DFT results

Q: What does r²SCAN+rVV10 give for the reaction O-H* + Ir(MeCp)(chd) → O-Ir(MeCp)(chd·H)* (Ir(MeCp)(chd) = (1,3-cyclohexadiene)(methylcyclopentadienyl)iridium) on methylated amorphous SiO2 (a model of SiOCH), with 2.8 Si-CH3 and 1.4 OH per nm² (1.45 nm² cell) (remark: one patch of a glass that a learned potential made; the slab may have a lower form)?
A: The dTS(H–C) of the bond formed in the reaction is 1.14 Å, the dTS(Ir–O) of the bond formed in the reaction is 2.80 Å, the O–H separation at the saddle point for the bond that breaks is 1.80 Å and the lower limit on the imaginary-mode wavenumber at the TS is 99 cm^-1.

Task: estimate the ωB97M-V//r²SCAN+rVV10 result for the reaction HfCl4 → HfCl3* + Cl* at a full inhibitor layer of dichlorodimethylsilane (bound by SiMe2Cl2 + H* → SiC2H6Cl* + HCl; 3.3 per nm²), less one molecule per cell, on OH-terminated amorphous HfO2 (6.7 OH nm⁻²) (surface cell area 1.19 nm²) (remark: not checked against measurements; an unconfirmed saddle; one patch of a glass that a learned potential made).
Answer: apparent barrier (transition state vs. separated reactants) -0.39 eV, reaction barrier from the adsorbed state 1.01 eV and ΔETS, inhibited minus uninhibited surface, each at its best site 2.16 eV

Q: What does r²SCAN+rVV10 give for H2O adsorbed on a full inhibitor layer of trimethoxy(propyl)silane (bound by Si(nPr)(OMe)3 + H* → SiC5H13O2* + CH4O; 1.8 per nm²) on TiN(111), with a full layer of O in the places of the next N, and H on one O in three (1.62 nm² cell)?
A: The adsorption-induced dipole moment per cell, positive if its positive end points away from the surface is -0.18 e Å, the Φ(with adsorbate) − Φ(without adsorbate) is 0.19 eV, the zero-point vibrational energy correction to E_ads is 0.09 eV and the harmonic ΔS of adsorption at 250 °C and 1 bar is -132 J/(mol K).

Task: estimate the transition-state theory on optB88-vdW//r²SCAN+rVV10 result for the reaction Ru(tmm)(CO)3 → Ru(tmm)(CO)3* (between the inhibitors; Ru(tmm)(CO)3 = tricarbonyl(trimethylenemethane)ruthenium) at a full inhibitor layer of butanal (bound by butanal → C4H7O* + ½ H2; 4.0 per nm²), less one molecule per cell, on bare W(110) (1.48 nm² cell, gas at 10 Pa) (remark: not checked against measurements; from a constrained structure, not a true saddle; the inhibitors move aside, over an unknown barrier; the top may be a constrained point on the way into the layer; the top may be too high; with estimated vibrations).
Answer: log10 of the first-order rate constant for reaction of the adsorbed species, in s⁻¹, at 250 °C -2.0